Within HSE06 ΔSCF on r2SCAN geometries, a Ga atom (with a share of the trapped electrons; neighbours O at 1.90, 1.95 and 1.97 Å; nearest metal In at 2.76 Å; 1.08 Å from the defect) at an O vacancy (charge 0; the missing O was bonded to 2 In and 1 Ga; nearest metals Ga at 1.1 Å, In at 2.0 Å, In at 3.0 Å, Zn at 3.2 Å and In at 3.6 Å) in amorphous InGaZnO<sub>4</sub> generated with a cooling rate of 270 K/ps (remark: not checked against measurements; a learned potential made the glass; includes a lasting rearrangement of the glass) is found to have a ΔBE(Ga 2p) relative to the Ga mean in the defect-free film of -0.61 eV.
Within PBEsol ΔSCF on r2SCAN geometries, a defect pair of carbon replacing oxygen and chlorine replacing oxygen in beta-gallia (space group C2/m) (charge -1, on the O site with 4 Ga at 1.87 to 2.07 Å and the O site with 3 Ga at 1.84 to 1.94 Å, atom: Ga with 1 C at 1.95 Å, 4 O at 1.98 to 2.09 Å and 1 Cl at 2.50 Å, 1.9 Å from the defect) (remark: such values missed their lab check, which had only other elements) is found to have a Ga 2p core-level shift relative to the same site in the perfect crystal of -0.95 eV and a Ga 2p core-level shift with respect to the site-averaged pristine bulk value of -1.01 eV.